DFT results

Q: What does DFT-r2SCAN give for NbVNi (Imma, No. 74)?
A: The total magnetic moment per atom is 0.3 μB per atom.

Q: What does DFT-r2SCAN give for Fe2NiZn (P4mm)?
A: The total magnetic moment per atom is 1.5 μB per atom.

Task: estimate the DFT-r2SCAN result for YAg2O4 (C2/c).
Answer: total magnetic moment per atom 0.0 μB per atom

Task: estimate the r²SCAN+U result for Ra2La4CuPtO10 (Cmmm).
Answer: total magnetic moment per atom 0.1 μB per atom

Q: What does r²SCAN+rVV10 give for Ce₂H₂ICl₃ (P3m1, No. 156)?
A: The total magnetic moment per atom is 0.2 μB per atom.

Q: What does DFT-r2SCAN give for Li₅IrO₆ (C2/m, No. 12)?
A: The total magnetic moment per atom is 0.2 μB per atom.

Q: What does DFT-r2SCAN give for Tl₃AlCr₂Se₆ (C2/m, No. 12)?
A: The total magnetic moment per atom is 0.5 μB per atom.

Q: What does DFT-r2SCAN give for GdY₂Mg₃ZnGa₂ (Amm2, No. 38)?
A: The total magnetic moment per atom is 0.0 μB per atom.

Q: What does r²SCAN+rVV10 give for BaHgPuTe₃ (P2₁/m, No. 11)?
A: The total magnetic moment per atom is 0.0 μB per atom.

Task: estimate the DFT-r2SCAN result for AgCu₂MnS₄ (I4̄2m, No. 121).
Answer: total magnetic moment per atom 0.2 μB per atom

Task: estimate the DFT-r2SCAN result for Mn₂Pd₉Bi (P4/mmm, No. 123).
Answer: total magnetic moment per atom 0.8 μB per atom

Q: What does DFT-r2SCAN give for Rb2CeNpN4 (P2/m)?
A: The total magnetic moment per atom is 0.0 μB per atom.